When Sr2Cu2O5 (Pbam) (-2.4% uniaxial strain along [100]) is calculated with GGA-PBEsol, the density of states within about 0.4 eV of the Fermi level is 0.571 states/eV per atom, the energy relative to the unstrained cell is 3.047 meV/atom and the uniaxial stress, positive in tension is -3.379 GPa.
When Fe7Co2Al3 (Immm) (Immm order with 67% unlike pairs) is calculated with PBEsol+SOC, the density of states within about 0.4 eV of the Fermi level is 0.997 states/eV per atom, the largest spin moment on one atom is 2.371 μB and the largest orbital moment on one atom, in size is 0.074 μB.
When TiCu3Al8 (C222) (at 6 GPa) is calculated with HSE06 hybrid DFT, the density of states within about 0.4 eV of the Fermi level is 0.274 states/eV per atom.
We ran HSE06 hybrid DFT on MnFePtPd (Imm2) (remark: doubtful: it relaxed to a cell whose proportions differ from the given one's by over 8%) and found that its density of states within about 0.4 eV of the Fermi level is 0.432 states/eV per atom and its largest spin moment on one atom is 4.415 μB.
We ran HSE06 hybrid DFT on B5AlP5As (P3m1) (-3% uniaxial strain along [11-20]) and found that its density of states within about 0.4 eV of the Fermi level is 0.065 states/eV per atom.
We ran N12 on C18H12AgS12 (P-1) and found that its density of states within about 0.4 eV of the Fermi level is 0.142 states/eV per atom.
When Sc6Ni2Ru3 (Immm) is calculated with r2SCAN meta-GGA, the density of states within about 0.4 eV of the Fermi level is 0.512 states/eV per atom, the shear modulus (Hill average) is 46.25 GPa, the Young's modulus (Hill average) is 122.8 GPa, the Poisson's ratio (Hill average) is 0.328, the longitudinal speed of sound in a polycrystal is 5.476 km/s and the transverse speed of sound in a polycrystal is 2.769 km/s.
When Ga2Al6P6BiSb (Cm) (at 0.5 GPa) is calculated with r2SCAN meta-GGA (remark: doubtful: the average over energy may be far from the value at the Fermi level itself, and can even change the other way), the density of states within about 0.4 eV of the Fermi level is 0.071 states/eV per atom.
When WO2 (Pbcn) is calculated with GGA-PBEsol, the density of states within about 0.4 eV of the Fermi level is 0.317 states/eV per atom.
We ran r2SCAN meta-GGA on AlGa5N5As (P3m1) (at 12 GPa) and found that its density of states within about 0.4 eV of the Fermi level is 0.101 states/eV per atom.
We ran OFR2 on Ru2In3Pb (Pmmm) and found that its density of states within about 0.4 eV of the Fermi level is 0.590 states/eV per atom.
When Sc5Ge3 (P63/mcm) (+1.5% biaxial strain in the (0001) plane) is calculated with MS0 (remark: doubtful: the average over energy may be far from the value at the Fermi level itself, and can even change the other way), the density of states within about 0.4 eV of the Fermi level is 0.586 states/eV per atom.
We ran DFT-LDA on MgNi2Ga (P4/mmm) and found that its density of states within about 0.4 eV of the Fermi level is 0.531 states/eV per atom.
When Zr3Pt2Ni (P2_1/m) is calculated with HSE06 hybrid DFT, the density of states within about 0.4 eV of the Fermi level is 0.525 states/eV per atom.
When Ca3Ni7SiGe (R-3m) (R-3m order with 0% unlike pairs) is calculated with r2SCAN meta-GGA, the density of states within about 0.4 eV of the Fermi level is 0.547 states/eV per atom and the energy relative to the R3m order is -3.394 meV/atom.
We ran optB88-vdW on GePbC2 (P3m1) and found that its density of states within about 0.4 eV of the Fermi level is 0.125 states/eV per atom.